First-principles data

| compound | symmetry | case | functional | result |
|---|---|---|---|---|
| Ag5Li | Pmmm | - | MACE-MPA-0 (machine-learned potential) | atomic volume 17.6 Å3/atom |
| ordered ZnSe$_{0.8}$Te$_{0.2}$ | I$\bar{4}$m2 | biaxially strained by +2% in the (100) plane | PET-OMAD-S+D3(BJ) (machine-learned potential) | strain energy E$_s$ 6.499 meV atom⁻¹; ⟨σ$_∥$⟩ (tension positive) 2.267 GPa |